First-principles data

crystal	symmetry	system	method	remark	result
trigonal Cd2ZnTe3	P3m1	+1% biaxial strain in the (0001) plane	DFT-PBEsol	without LO-TO splitting	ω_max(Γ) 179 cm⁻¹
cubic CaMgLaGa	F-43m	-	DFT-HSE06	doubtful: it includes the strain energy of another functional's geometry	E_form -0.4 eV atom⁻¹
K4ZnSb2	R-3m	-	vdW-DF2	-	G_H 5.00 GPa; E_Hill 13.20 GPa; elastic stiffness c11 22.55 GPa; elastic stiffness c12 6.81 GPa; elastic stiffness c13 5.28 GPa
ZnCuSi	F-43m	on the lattice of AuCuSi	DFT-HSE06	-	N(E) within ~0.2 eV of E_F 0.274 states/eV per atom; ⟨v_F⟩ 11.89 10⁵ m/s
trigonal BaLuPd2P2	P-3m1	-	DFT-PBEsol	-	softest optical mode frequency at q = 0 (negative if unstable) 69.37 cm⁻¹; phonon resistivity ρ_ph perpendicular to c at T = 300 K 14.76 uOhm cm; phonon-limited resistivity along the c axis at 300 K 829.4 uOhm cm; electron-phonon coupling parameter 0.277; electron mean free path λ (300 K) 11.85 nm
tetragonal Ca2CdIn	P4/mmm	-	DFT-r2SCAN	-	N(E) within ~0.2 eV of E_F 0.509 states/eV per atom; ⟨v_F⟩ 6.471 10⁵ m/s; intraband plasma frequency ω_p (isotropic average) 5.551 eV; ω_p (basal plane) 5.906 eV; intraband plasma frequency ω_p (E ∥ c) 4.763 eV; direction-averaged ρλ 13.94 10⁻¹⁶ Ω m²
trigonal HfZrNbTe6	P3m1	-	DFT-r2SCAN	doubtful: it includes the strain energy of another functional's geometry	E_form -0.8 eV atom⁻¹
orthorhombic In4GaAsP4	Imm2	-	r2SCAN+D3(BJ)	-	hole effective mass (harmonic mean over directions) 0.166 m₀
trigonal MgCd2HgS4	P3m1	-	DFT-PBEsol	doubtful: two programs disagree under PBEsol	lattice contribution to the c-axis thermal conductivity at 300 K 2.035 W m⁻¹ K⁻¹
tetragonal Hf3CN2	I4/mmm	-	DFT-PBEsol	-	N(E) within ~0.2 eV of E_F 0.231 states/eV per atom; G_H 189.3 GPa; E_Hill 460.9 GPa; elastic stiffness c11 521.7 GPa; elastic stiffness c12 192.8 GPa; elastic stiffness c13 114.3 GPa
tetragonal VRhZn	P4/nmm	-1% biaxial strain in the (001) plane	optB88-vdW	-	total energy per atom referenced to zero strain 1.890 meV per atom; mean biaxial stress (tension positive) -2.154 GPa
tetragonal GaAl2P2Sb	I-4m2	-3.6% uniaxial strain along [001], other dimensions held	DFT-r2SCAN	-	total energy per atom referenced to zero strain 11.43 meV per atom; axial stress under uniaxial loading (tensile positive) -4.370 GPa